DFT results

LAK + defect scattering theory gives the carbon–vacancy complex (C(i)–Va(Al)) in Al3Ta [I4/mmm] (Al(2b) vacancy in the D0₂₂ phase) (remark: not checked against measurements; only the initial slope, as a whole at.% may add far less; spin-orbit coupling would change it) a residual resistivity in the dilute limit (averaged over directions) of 35.3 μΩ cm per at.%.
PBEsol + defect scattering theory predicts that the carbon–vacancy complex (C(i)–Va(Sc)) in ScSi [Cmcm] (in a hole beside the vacant site) (remark: not checked against measurements; probably only metastable against splitting into two defects) has a residual resistivity in the dilute limit (averaged over directions) of 63.8 μΩ cm per at.%.
RPBE + defect scattering theory gives O at a vacancy of Si near Si on Ti's site in Ti5Si3 [P63/mcm] (single substitution at one Ti site, Wyckoff 4d) (remark: not checked against measurements; only the initial slope, as a whole at.% may add far less; probably only metastable against splitting into two defects) a residual resistivity in the dilute limit (averaged over directions) of 122 μΩ cm per at.%.
LAK + defect scattering theory predicts that P on Si's site near Si on Rh's site in RhSi [Pnma] (remark: not checked against measurements; only the initial slope, as a whole at.% may add far less) has a residual resistivity in the dilute limit (averaged over directions) of 226 μΩ cm per at.%.